| compound | system | theory | remark | binding energy (positive if bound) relative to 2 separate atoms of interstitial F 7.1 Å into the amorphous Al2O3 (Fermi level at the VBM of Si) [eV] | binding energy (positive if bound) relative to 2 separate atoms of interstitial F 7.1 Å into the amorphous Al2O3 (Fermi level at mid-gap of Si) [eV] | binding energy (positive if bound) relative to 2 separate atoms of interstitial F 7.1 Å into the amorphous Al2O3 (Fermi level at the CBM of Si) [eV] |
|---|---|---|---|---|---|---|
| missing oxygen atom with 2 added fluorine atoms near the Si(001)/Al2O3 interface | 0.2 Å inside the amorphous Al2O3 layer from interface 1, the top (001) Si face | hybrid DFT (HSE06) | one site in one model; not checked against measurements | 1.64 | 0.51 | -0.61 |